* LaAlP2O6 (R-3m, no. 166), under 15 GPa: HSE06 volume 10.5 Å³ per atom
* YTi2N3 (I4/mmm, no. 139): TM (remark: doubtful: the average over energy may be far from the value at the Fermi level itself, and can even change the other way) N(E) within ~0.2 eV of E_F 0.404 states/eV per atom
* C6N6O3 (P21, no. 4), (001) biaxial strain, ε = +0.75%: HSE06+D3(BJ) (remark: doubtful) directionally averaged hole effective mass (harmonic mean) 6.130 m₀
* indium oxide (C2/m, no. 12): B3PW91 calculated direct gap E_g,dir 2.410 eV [experiment: In2O3 (Ia-3): band gap 2.7 eV]